Computed values

With r2SCAN meta-GGA, we obtain for a (101)-oriented film of PdCo$_2$Fe$_2$ (about 11 Å thick, orientation given in the ordered crystal's axes, with platinum in place of the outermost cobalt) (remark: doubtful: the cells may differ in a second way, such as a distortion that only some of them made, so their differences needn't come from the stated change) a DOS near E$_F$ (about ±0.2 eV) of 0.563 states/eV per atom and a degree of spin polarisation around E$_F$ of -55.92 %.
Calculations on NaGaTe2 in I-42d with r2SCAN meta-GGA yield a cell volume per atom of 33.7 A^3/atom.
With HISS, we obtain for orthorhombic NiPtAg$_3$Fe$_5$ in Pmm2 a calculated band-gap energy of 0.00 eV.
Calculations on the hexagonal SnBa$_3$N (11$\bar{2}$0) surface in P6$_3$/mmc (slab thickness = 11.3 Å) with DFT (PBEsol) yield a calculated band-gap energy of 0.00 eV.
Calculations on $\mathrm{Fe_{Rh}}$ in cubic Ni$_4$RhNb in F$\bar{4}$3m (substitution level 1/4) with DFT (PBEsol) yield an energy of substitution of 0.73 eV.
Calculations on cubic Ga$_4$Rh$_4$Zr$_3$HfMg$_4$ in P$\bar{4}$3m with r2SCAN meta-GGA yield a theoretical density of 7.616 g/cm³, a mean nearest-neighbour (NN) spacing of 2.782 angstrom, a lattice constant a of 6.466 angstrom, a mean interatomic distance between hafnium and its 8 nearest neighbouring atoms of 2.768 angstrom and a mean interatomic distance between zirconium and its 8 nearest neighbouring atoms of 2.811 angstrom.
With HSEsol, we obtain for P substituting for Se in a sheet of HfPtS3Se (16.7% P) (remark: doubtful) a conduction band minimum below the vacuum level of 5.31 eV.
Calculations on $\mathrm{Te_{Si}}$ in cubic magnesium orthosilicate in Fd$\bar{3}$m (substitution level 1/8) with HSE06 hybrid DFT (remark: doubtful: it includes the strain energy of another functional's geometry) yield an energy of substitution of 7.70 eV.
Calculations on cubic VTa$_3$ in Fm$\bar{3}$m with MACE-MPA-0 (machine-learned potential) yield a formation energy per atom of 0.05 eV per atom.
Calculations on MgRhPdZn in F-43m with DFT-LDA yield a DOS near E$_F$ (about ±0.4 eV) of 0.292 states/eV per atom.
Calculations on the orthorhombic ScSbTe (100) surface in Pnma (slab thickness = 15.0 Å) with r2SCAN meta-GGA yield a work function Φ of 4.84 eV.
With r2SCAN+SOC, we obtain for cubic SnInAu in F$\bar{4}$3m a DOS near E$_F$ (about ±0.2 eV) of 0.335 states/eV per atom and a mean carrier speed at the Fermi energy of 10.57 10⁵ m/s.